Simulation summary

At the RPBE level, the MnP-type CoP (011) surface (remark: on (011), next to Co) shows a RPBE activation energy for H2 dissociation from the gas phase of 0.75 eV, a RPBE energy of the H2 dissociation transition state relative to the gas-phase molecule and clean surface of 0.75 eV and a dissociative chemisorption energy of H2 with fragments on neighbouring sites at the RPBE level of 0.75 eV.
At the RPBE level, the SnPt2BaSb (100) surface (space group P21/m) (remark: on (100), next to Pt) shows a RPBE activation energy for H2 dissociation from the gas phase of 0.49 eV, a RPBE energy of the H2 dissociation transition state relative to the gas-phase molecule and clean surface of 0.49 eV and a dissociative chemisorption energy of H2 with fragments on neighbouring sites at the RPBE level of 0.21 eV.
According to RPBE, the (112) surface of Ni6CuAl (space group P4/mmm) (remark: on (112), nearest to Ni) has a RPBE activation energy for H2 dissociation from the gas phase of 0.12 eV.
At the RPBE level, the Hf5C4O (001) surface (space group I4/m) (remark: on (001), next to C and Hf) shows a RPBE activation energy for H2 dissociation from the gas phase of 0.52 eV, a RPBE energy of the H2 dissociation transition state relative to the gas-phase molecule and clean surface of 0.52 eV and a dissociative chemisorption energy of H2 with fragments on neighbouring sites at the RPBE level of 0.08 eV.
At the RPBE level, the In2Sc (131) surface (space group Cmmm) (remark: on (131), next to Sc) shows a RPBE activation energy for H2 dissociation from the gas phase of 0.22 eV, a RPBE activation energy for H2* dissociation of 0.35 eV and a RPBE energy of the H2 dissociation transition state relative to the gas-phase molecule and clean surface of 0.22 eV.
At the RPBE level, the NiGdC2 (111) surface (space group Amm2) (remark: on the GdNi side of (111), next to Gd) shows a RPBE activation energy for H2 dissociation from the gas phase of 0.01 eV and a RPBE energy of the H2 dissociation transition state relative to the gas-phase molecule and clean surface of 0.01 eV.
At the RPBE level, the Rh6CaSi3As (10-11) surface (space group P-6m2) (remark: on the CaRh side of (10−11), nearest to Rh) shows a RPBE activation energy for H2 dissociation from the gas phase of 0.02 eV and a RPBE energy of the H2 dissociation transition state relative to the gas-phase molecule and clean surface of 0.02 eV.
According to RPBE, the (001) surface of ScMg2Ni (space group I4/mmm) (remark: on the ScMg side of (001), next to Sc) has a RPBE activation energy for H2 dissociation from the gas phase of 0.322 eV and a RPBE energy of the H2 dissociation transition state relative to the gas-phase molecule and clean surface of 0.32 eV.
According to RPBE, the ZnCd3S4 (010) surface (space group Pmn21) (remark: on (010), nearest to Cd and S) has a RPBE activation energy for H2 dissociation from the gas phase of 1.00 eV, a RPBE energy of the H2 dissociation transition state relative to the gas-phase molecule and clean surface of 1.00 eV and a dissociative chemisorption energy of H2 with fragments on neighbouring sites at the RPBE level of 0.78 eV.
According to RPBE, the (10-10) surface of Nb2Fe3Ir (space group P63/mmc) (remark: on (10−10), with the saddle 0.04 eV below the gas) has a RPBE activation energy for H2 dissociation from the gas phase of 0.00 eV.
According to RPBE, the Ruddlesden-Popper ZrBa2O4 (001) surface (remark: on (001), nearest to Ba and O) has a RPBE activation energy for H2 dissociation from the gas phase of 0.194 eV and a RPBE energy of the H2 dissociation transition state relative to the gas-phase molecule and clean surface of 0.19 eV.
According to RPBE, the TaSc3N4 (201) surface (space group Cmmm) (remark: on (201), next to N and Ta) has a RPBE activation energy for H2 dissociation from the gas phase of 0.796 eV, a RPBE energy of the H2 dissociation transition state relative to the gas-phase molecule and clean surface of 0.80 eV and a dissociative chemisorption energy of H2 with fragments on neighbouring sites at the RPBE level of 0.40 eV.
According to RPBE, the Ga2AuTi (111) surface (space group P4/mmm) (remark: on (111), next to Ti) has a RPBE activation energy for H2 dissociation from the gas phase of 0.18 eV, a RPBE activation energy for H2* dissociation of 0.40 eV and a RPBE energy of the H2 dissociation transition state relative to the gas-phase molecule and clean surface of 0.18 eV.
According to RPBE, the (001) surface of Ruddlesden-Popper Sr3Mo2O7 (space group I4/mmm) (remark: on (001), nearest to O and Sr) has a RPBE activation energy for H2 dissociation from the gas phase of 0.24 eV and a RPBE energy of the H2 dissociation transition state relative to the gas-phase molecule and clean surface of 0.24 eV.
According to RPBE, the Zr5Sb3N (10-10) surface (space group P63/mcm) (remark: on (10−10), nearest to Zr) has a RPBE activation energy for H2 dissociation from the gas phase of 0.07 eV and a RPBE energy of the H2 dissociation transition state relative to the gas-phase molecule and clean surface of 0.07 eV.
At the RPBE level, the Nb5Ba2O9 (001) surface (space group P4/mmm) (remark: on the BaO side of (001), next to Ba and O) shows a RPBE activation energy for H2 dissociation from the gas phase of 0.458 eV, a RPBE energy of the H2 dissociation transition state relative to the gas-phase molecule and clean surface of 0.46 eV and a dissociative chemisorption energy of H2 with fragments on neighbouring sites at the RPBE level of 0.44 eV.